{"compound": "Ag₅TeSe₂", "space_group": "I4/mmm", "method": "r2SCAN+rVV10", "mean imaginary dielectric constant ε₂ due to interband transitions at wavelengths of 800 to 2500 nm": 6.9}
{"compound": "Pd8Ga2Si", "space_group": "C2/m", "method": "r²SCAN", "mean imaginary dielectric constant ε₂ due to interband transitions at wavelengths of 800 to 2500 nm": 40}
{"compound": "Nb₅Mn₃", "space_group": "P4/mmm", "method": "r²SCAN", "mean imaginary dielectric constant ε₂ due to interband transitions at wavelengths of 800 to 2500 nm": 37}
{"compound": "YRhZn", "space_group": "Cmcm", "method": "r²SCAN", "mean imaginary dielectric constant ε₂ due to interband transitions at wavelengths of 800 to 2500 nm": 33}
{"compound": "La₂AgAu₃Si₄", "space_group": "P-4m2", "method": "r²SCAN", "mean imaginary dielectric constant ε₂ due to interband transitions at wavelengths of 800 to 2500 nm": 28}
{"compound": "Ca₄PdGe₃", "space_group": "Pmm2", "method": "r²SCAN", "mean imaginary dielectric constant ε₂ due to interband transitions at wavelengths of 800 to 2500 nm": 14}
{"compound": "VW₅Cr₄", "space_group": "P4/mmm", "method": "r²SCAN", "mean imaginary dielectric constant ε₂ due to interband transitions at wavelengths of 800 to 2500 nm": 48}
{"compound": "Sr₃CuFe₂O₉", "space_group": "P-3m1", "method": "r2SCAN+U", "mean imaginary dielectric constant ε₂ due to interband transitions at wavelengths of 800 to 2500 nm": 7.2}
{"compound": "V₃MoRu", "space_group": "C2/m", "method": "r²SCAN", "mean imaginary dielectric constant ε₂ due to interband transitions at wavelengths of 800 to 2500 nm": 48}
{"compound": "Y₃Rh₂Si₃", "space_group": "Cmcm", "method": "r²SCAN", "mean imaginary dielectric constant ε₂ due to interband transitions at wavelengths of 800 to 2500 nm": 27}
{"compound": "VAl", "space_group": "Cmmm", "method": "r²SCAN", "mean imaginary dielectric constant ε₂ due to interband transitions at wavelengths of 800 to 2500 nm": 24}
{"compound": "La₂NTe", "space_group": "P4/nmm", "method": "r2SCAN+rVV10", "mean imaginary dielectric constant ε₂ due to interband transitions at wavelengths of 800 to 2500 nm": 3.3}